Benchmark for TlPd3O4 (Fm-3m)

### Density
| source | value | notes |
|---|---|---|
| r2SCAN+rVV10 | 8.86 g/cm³ | calculated |
| r2SCAN | 8.77 g/cm³ | calculated |
| PBE | 8.5 g/cm³ | calculated |
| measured | 8.74 g/cm³ | cubic |
| measured | 8.83 g/cm³ | cubic, calculated from lattice constant, X-ray density |